DFT results

Formula	Space group	System	Functional	Remark	Result
BiSeBr	-	Sb dopant on a Se site in a sheet, 1 in 12	hybrid DFT (HSE06)	-	net μ$_{spin}$ per cell 1 Bohr magnetons; largest local spin magnetic moment μ$_{spin}$ 0.297 Bohr magnetons
CdScCsBr$_{6}$	P312, #149	Se dopant on a Br site, 1 in 18	r²SCAN+rVV10	-	net μ$_{spin}$ per cell 1 Bohr magnetons; largest local spin magnetic moment μ$_{spin}$ 0.632 Bohr magnetons
ZnIn2S2Se2	P1	As substituting for S (site 2 of 2), 1 in 10	DFT (PBEsol)	-	net μ$_{spin}$ per cell 1 Bohr magnetons; largest local spin magnetic moment μ$_{spin}$ 0.324 Bohr magnetons
Rb$_{2}$PoCl$_{6}$	I4/m, #87	vanadium dopant on a Po site, 1 in 4	DFT (r2SCAN)	-	net μ$_{spin}$ per cell 1.005 Bohr magnetons; largest local spin magnetic moment μ$_{spin}$ 1.082 Bohr magnetons
Bi$_{2}$AgRuO$_{6}$	R3, #146	neutral vacant Bi site (site 2 of 2), 30-atom cell	DFT (r2SCAN)	-	net μ$_{spin}$ per cell 6 Bohr magnetons; largest local spin magnetic moment μ$_{spin}$ 1.437 Bohr magnetons
OsCl$_{4}$	Cmmm, #65	Bi dopant on an Os site, 1 in 6	mTASK	-	net μ$_{spin}$ per cell 3.002 Bohr magnetons; largest local spin magnetic moment μ$_{spin}$ 1.772 Bohr magnetons
ZnFeLa$_{2}$O$_{6}$	R-3, #148	Sr dopant on a La site, 1 in 8	r²SCAN+rVV10	-	net μ$_{spin}$ per cell 14.99 Bohr magnetons; largest local spin magnetic moment μ$_{spin}$ 3.285 Bohr magnetons
CaOF	C2/m, #12	N dopant on an O site, 25% N	DFT (PBEsol)	-	net μ$_{spin}$ per cell 1 Bohr magnetons; largest local spin magnetic moment μ$_{spin}$ 0.352 Bohr magnetons
PbCr$_{2}$Tl$_{2}$O$_{8}$	R-3m, #166	Co dopant on a Cr site, 1 in 4	MS-B86bl	-	net μ$_{spin}$ per cell 1 Bohr magnetons; largest local spin magnetic moment μ$_{spin}$ 0.366 Bohr magnetons
auricupride (Cu$_{3}$Au)	-	Cr dopant on an Au site, 1 in 8	mBEEF	doubtful	net μ$_{spin}$ per cell 3.655 Bohr magnetons
Bi$_{3}$SbO$_{7}$	P-1, #2	Cd dopant on a Bi site (6-fold site), 1 in 12	v2-sregTM	-	net μ$_{spin}$ per cell 1.029 Bohr magnetons; largest local spin magnetic moment μ$_{spin}$ 0.169 Bohr magnetons
KTeOF$_{3}$	P2$_{1}$, #4	vanadium dopant on a Te site, 1 in 4	TASK	-	net μ$_{spin}$ per cell 1 Bohr magnetons; largest local spin magnetic moment μ$_{spin}$ 1.133 Bohr magnetons
Ba$_{3}$GeO$_{5}$	P-43m, #215	Al dopant on a Ge site, 1 in 4	DFT (PBEsol)	-	net μ$_{spin}$ per cell 1 Bohr magnetons; largest local spin magnetic moment μ$_{spin}$ 0.231 Bohr magnetons
Al$_{2}$ScB$_{3}$N$_{6}$	Cm, #8	Sn dopant on an Al site (site 2 of 2), 1 in 6	DFT (r2SCAN)	-	net μ$_{spin}$ per cell 1 Bohr magnetons; largest local spin magnetic moment μ$_{spin}$ 0.235 Bohr magnetons
alpha-cristobalite GeO$_{2}$	P4$_{1}$2$_{1}$2, #92	In dopant on a Ge site, 1 in 8	DFT-LDA	-	net μ$_{spin}$ per cell 1 Bohr magnetons; largest local spin magnetic moment μ$_{spin}$ 0.283 Bohr magnetons
TeO$_{3}$	-	Cl dopant on an O site in a sheet, 1 in 24	r²SCAN+D3(BJ)	doubtful	net μ$_{spin}$ per cell 0.500 Bohr magnetons; largest local spin magnetic moment μ$_{spin}$ 0.067 Bohr magnetons
scheelite-type SrMoO4	I41/a	Co substituting for Mo, 1 in 8	SOGGA	-	net μ$_{spin}$ per cell 1.002 Bohr magnetons; largest local spin magnetic moment μ$_{spin}$ 0.488 Bohr magnetons
InBi$_{2}$Sb$_{3}$Te$_{9}$	P3m1, #156	neutral F at an interstitial site, 45-atom cell	HSE06+D3(BJ)	doubtful	net μ$_{spin}$ per cell 1 Bohr magnetons
Zn$_{3}$MgSi$_{2}$O$_{8}$	C2, #5	neutral vacant Zn site (site 2 of 2), 28-atom cell	revTPSS	-	net μ$_{spin}$ per cell 2 Bohr magnetons; largest local spin magnetic moment μ$_{spin}$ 0.271 Bohr magnetons
antifluorite SnCa$_{2}$	-	As dopant on a Sn site, 1 in 8	DFT (r2SCAN)	doubtful: the moment doesn't fit the electron count, so bands are partly filled on this k-mesh	net μ$_{spin}$ per cell 0.778 Bohr magnetons; largest local spin magnetic moment μ$_{spin}$ 0.020 Bohr magnetons
MoSnIn$_{2}$O$_{8}$	Cmmm, #65	neutral vacant In site, 24-atom cell	DFT (r2SCAN)	-	net μ$_{spin}$ per cell 3 Bohr magnetons; largest local spin magnetic moment μ$_{spin}$ 0.636 Bohr magnetons
GaAuSe$_{2}$	P4$_{2}$/m, #84	neutral antisite Au on the Se sublattice, 32-atom cell	PBEsol+D3(BJ)	doubtful: the moment doesn't fit the electron count, so bands are partly filled on this k-mesh	net μ$_{spin}$ per cell 0.750 Bohr magnetons; largest local spin magnetic moment μ$_{spin}$ 0.062 Bohr magnetons
K$_{2}$Sb$_{2}$SeTe$_{3}$	P1, #1	neutral antisite Se on the Sb sublattice (site 1 of 2), 32-atom cell	MS1	-	net μ$_{spin}$ per cell 1 Bohr magnetons; largest local spin magnetic moment μ$_{spin}$ 0.182 Bohr magnetons
Al$_{3}$N$_{2}$P	Cm, #8	neutral vacant P site (site 2 of 2), 36-atom cell	DFT (PBEsol)	-	net μ$_{spin}$ per cell 1 Bohr magnetons; largest local spin magnetic moment μ$_{spin}$ 0.077 Bohr magnetons
Nb$_{2}$Ag$_{5}$ZnS$_{8}$	C222, #21	far pair	r²SCAN+D3(BJ)-ATM	-	net μ$_{spin}$ per cell 2 Bohr magnetons; largest local spin magnetic moment μ$_{spin}$ 0.293 Bohr magnetons
Sn$_{4}$Cu$_{3}$CaO$_{12}$	Im-3, #204	S dopant on an O site, 1 in 24	LDA+U	-	net μ$_{spin}$ per cell 6 Bohr magnetons; largest local spin magnetic moment μ$_{spin}$ 0.636 Bohr magnetons
Ta$_{2}$ZnN$_{4}$	I4$_{1}$/amd, #141	Cu dopant on a Zn site, 1 in 4	DFT (r2SCAN)	doubtful: the moment doesn't fit the electron count, so bands are partly filled on this k-mesh	net μ$_{spin}$ per cell 0.875 Bohr magnetons; largest local spin magnetic moment μ$_{spin}$ 0.414 Bohr magnetons
CsLi2H3O3	P21/m	P substituting for O (site 2 of 3), 4.17% P	r²SCAN+D3(BJ)	doubtful: it relaxed to a cell whose proportions differ from the given one's by over 8%	net μ$_{spin}$ per cell 1 Bohr magnetons; largest local spin magnetic moment μ$_{spin}$ 0.113 Bohr magnetons
L10 MnPt	-	Al dopant on a Pt site, 1 in 16	hybrid DFT (HSE06)	-	net μ$_{spin}$ per cell 0.000 Bohr magnetons
Rh$_{3}$HfB	Pm-3m, #221	neutral vacant Hf site, 35-atom cell	r²SCAN+rVV10	doubtful: the moment doesn't fit the electron count, so bands are partly filled on this k-mesh	net μ$_{spin}$ per cell 1.299 Bohr magnetons; largest local spin magnetic moment μ$_{spin}$ 0.073 Bohr magnetons
PtSnHfS$_{6}$	-	Bi dopant on a Pt site in a sheet, 1 in 4	HSE12	doubtful	net μ$_{spin}$ per cell 1 Bohr magnetons
hexagonal La$_{2}$O$_{3}$	P-3m1, #164	Ti dopant on a La site, 1 in 18	r²SCAN+rVV10	-	net μ$_{spin}$ per cell 1 Bohr magnetons